Computed values

wurtzite GaN [P63mc], Mn on Ga's site next to Si on Ga's site, charge +1, spin 2, about Cs symmetry, nucleus: Ga with 4 N at 1.94 to 1.95 Å, 3.2 Å from the atom with the most spin, mean of 2 alike by hybrid DFT (HSE06) (remark: the isotropic part lacks core polarization) → isotropic hyperfine parameter a(⁶⁹Ga) 16.6 MHz, b(⁶⁹Ga) (axial hf term, A∥ = a + 2b) 1.26 MHz